DFT results

the gas-phase reaction of the precursor Rh(hfac)(CO)2 with the co-reactant Si2H6, giving Rh(SiH3)2(hfac)(CO)2 by oxidative addition (hfac: hexafluoroacetylacetonate) was studied in ωB97X-D3(BJ), where its net charge on the Rh atom in reactant 1 by Hirshfeld partitioning equals 0.25 e, its Si-Si bond length (reacting bond, second reactant) equals 2.33 Å, its Si-Si Mayer bond order (reacting bond, second reactant) equals 0.95 and its Hirshfeld atomic charge of Si at the reaction center in reactant 2 equals 0.2 e. Within HSE06-D3//r²SCAN+rVV10, SiMe3(NMe2) adsorbed on bare tetragonal SrTiO3(001), TiO2-ended (molecular adsorption, coverage 0.83 nm⁻²) (remark: not checked against measurements; the real surface's reconstruction is left out; at best metastable, as a reacted form is lower in r2SCAN+rVV10) is found to have an adsorption energy E_ads (negative = exothermic) of -1.81 eV. The recoil ejection of NH3 from the surface of NH2/NH3 (3:1) on AlN(0001), one ligand per top Al atom (outward momentum normal to the surface imparted to the entire NH3 moiety, attached via 1 N–Al bond with its N lying 0.61 Å beneath the topmost atom, 1.00 nm² simulation cell, 0 K) was studied in RPBE on r²SCAN geometries (remark: not checked against measurements), where its neutral NH3 removal energy at frozen geometry equals 1.59 eV. Within r2SCAN, an O atom (bonded to 2 In and 2 Ga; 3.02 Å from the defect) at an O vacancy holding one H (charge +1; as H on metal; the missing O was bonded to 1 In, 2 Ga and 1 Zn; nearest metals Ga at 1.8 Å, In at 2.3 Å, Ga at 2.8 Å, Zn at 2.9 Å and Zn at 3.2 Å) in a-InGaZnO (In:Ga:Zn = 1:4:1) (remark: not checked against measurements; a learned potential made the glass; without the cell's charged background, about 0.2 eV higher per unit of positive charge; with the core hole its sign may differ) is found to have an initial-state chemical shift of the O 1s binding energy from its mean in the defect-free film of -0.01 eV and a change in the atom's initial-state O 1s binding energy on introducing the defect of 0.14 eV. A defect pair of a Sc-for-Hf substitution and Li at an interstitial site (Sc_Hf–Li_i) in m-HfO2 (charge 0, atom: Sc with 7 O at 2.07 to 2.37 Å and 1 Li at 2.36 Å, part of the defect) was studied in r2SCAN, where its net Bader charge on Sc in the ground state equals 2.07 e. Within RPBE//r²SCAN+rVV10, the etch step (*N)2SnF2 + HF(g) + H2O(g) → (*N)SnF3···*NH + H2O(g) (HF adding across the Sn-N back bond, with H2O as the proton's relay; once the site has reacted with 1 HF; Sn in place of the reacting Si atom; the site also has a dative bond to *NH2) on β-Si3N4(0001) with NH2 and NH coverages of 6.0 and 6.0 nm⁻² (lateral cell size: 1.50 nm²) (remark: not checked against measurements) is found to have a reaction energy from separated reactants to separated products of -0.19 eV, an energy change on forming the adsorbed products from the separated reactants of -0.47 eV and an E_des of the gaseous product of 0.28 eV. A defect pair of an Al-for-Si substitution and an Al-for-Si substitution (AlSi–AlSi) in 4H-SiC (4H polytype, charge -1, spin 1/2, on the hexagonal site of Si and the hexagonal site of Si, about Cs symmetry, nucleus: C with 3 Si at 1.85 to 1.87 Å and 1 Al at 2.01 Å, 3.14 Å from the atom with the most spin, mean of 2 alike) was studied in r²SCAN on HSE06 geometries (remark: in a test radical the isotropic part was over 25% off the all-electron value), where its isotropic ¹³C hyperfine coupling constant equals 25.0 MHz and its dipolar ¹³C hyperfine coupling constant T (A∥ = a_iso + 2T) equals 15.4 MHz. Within rev-vdW-DF2, the reaction MoH2Cp2* → MoH2(Cp)* + (Cp)* on Mo(321) precovered with 1.8 (Cp) per nm² (periodic surface cell of 1.67 square nanometres) (remark: this method missed its lab check on clean surfaces' barriers; the barrier may be far too high, as the path may not begin at the reactant's lowest pose) is found to have a difference in gas-referenced transition-state energy between the covered and clean surfaces (covered − clean) of 1.70 eV.